First-principles data

Within DFT (LDA), the NiAs-type SnCu (10$\bar{1}$0) surface (14.1 Å thick film) is found to have a workfunction of 4.60 eV.
the As1 Co2 I1 (11$\bar{2}$0) surface (P$\bar{6}$m2, hexagonal) (7.2 Å thick film) was studied in DFT (PBE), where its workfunction equals 4.42 eV.